Cd$_4$Hg$_2$S$_5$Te (C222, No. 21), neutral S vacancy (site 1 of 3), 24-atom simulation cell, with respect to the elemental phases; HSE06 (remark: doubtful: it includes the strain energy of another functional's geometry); defect formation enthalpy ΔH$_f$ 1.88 eV
NaLi$_2$InF$_6$ (R3, No. 146); HSE06; theoretical largest gap near E$_F$ 7.750 eV; theoretical gap between the highest occupied and lowest unoccupied levels 7.750 eV
CoNi$_5$S$_8$ (F$\bar{4}$3m, No. 216); r2SCAN; cell parameter a 9.358 Å
Ba3Ti2SnO9 (Cmm2), neutral Ba-on-Ti antisite, 30-atom cell, from the pure elements; SOGGA (remark: doubtful: it includes the strain energy of another functional's geometry); defect formation enthalpy ΔH$_f$ 7.91 eV
GaAl$_3$P$_2$As$_2$ (Cmm2, No. 35), substitutional Sn on the Ga site, 1/4 substitution; HSE06 (remark: doubtful: it includes the strain energy of another functional's geometry); substitution energy 1.93 eV
Ir$_2$In$_5$ (C2/c, No. 15); r2SCAN+SOC; electronic DOS in a window of about ±0.4 eV centered on the Fermi energy 0.271 states/eV per atom
CaAuAl (P$\bar{6}$2m, No. 189), (10$\bar{1}$0) slab, slab thickness = 12.3 Å; PBEsol; work function 2.88 eV
Fe$_3$Al (Fm$\bar{3}$m, No. 225), substitutional Cd on the Fe site (next to 8 Fe), 1/24 substitution; PBEsol+DMFT; largest screened d-shell local moment in the paramagnetic phase 2.274 μB; maximum instantaneous local moment of a d shell 2.581 μB